First-principles data

When PtTiTe4 [P2/m] (P = 6 GPa) is calculated with PBE+D3(BJ), the maximum distance from Te to its first-shell neighbors is 2.741 Å and the volume strain ε_V is -8.781 %.